First-principles data

the study of a defect in HSE06 (on r2SCAN's structures) run on Ca(HF)(AsF₆)₂ in P2₁/c, monoclinic, substitutional Se on the As site finished: dopant donor level below the CBM (HSE06) = 3.94 eV, HSE06 defect acceptor level above the VBM = 4.11 eV, distance of the deepest charge transition level from the closer band edge, calculated with HSE06 = 3.94 eV